DFT results

When the (201) surface of FeTe2 [C2/m] is calculated with r²SCAN+rVV10, the surface energy per unit area is 0.51 J/m2.

We ran r²SCAN on the (110) surface of Co2Be [I4/mmm] and found that its surface energy per unit area is 2.57 J/m2.